Computed values

According to ωB97X-D3(BJ), gaseous Ni(C2H4)(CO)3⁻ (doublet, in loosely held pieces, anion of: tricarbonyl(ethylene)nickel) has a minimum interatomic separation between Ni and C of 1.772 angstrom.
According to ωB97X-D3(BJ), gaseous Ni(EtCp)F⁺ (doublet, cation of: (ethylcyclopentadienyl)fluoronickel) has a minimum center–ligand bond length r(Ni–C) of 2.088 angstrom, a max. central atom-ligand distance d(Ni-C) of 2.158 angstrom, a d(Ni–F) of 1.712 angstrom and a EtCp-Ni-F angle of 148 degrees.
At the ωB97X-D3(BJ) level, gaseous Ni(EtCp) (name: (ethylcyclopentadienyl)nickel) shows a minimum center–ligand bond length r(Ni–C) of 2.132 angstrom and a max. central atom-ligand distance d(Ni-C) of 2.164 angstrom.
According to ωB97X-D3(BJ), gaseous Ni(CO)3(py)⁺ (doublet, cation of: tricarbonyl(pyridine)nickel) has a minimum center–ligand bond length r(Ni–C) of 1.962 angstrom, a max. central atom-ligand distance d(Ni-C) of 1.968 angstrom, a d(Ni–N) of 2.021 angstrom, a smallest carbon–nickel–carbon angle of 100 degrees, a widest C–Ni–C angle of 116 degrees and a smallest C–Ni–N bond angle of 102 degrees.